Computed values

Within PBE, ruthenium (0001) with an overlayer of platinum (strain −1.5%, temperature 300 °C, pressure 3000 Pa) is found to have a lowest second-layer exchange energy of 0.48 eV, an activation energy for O + H of 0.65 eV, a forward activation energy of the OH + H step of 0.25 eV and a log10 t_clean (t_clean in seconds) of -5.81.